LaCe5IrSe2 [Amm2, No. 38]; GGA-PBEsol; enthalpy of formation -0.9 eV atom⁻¹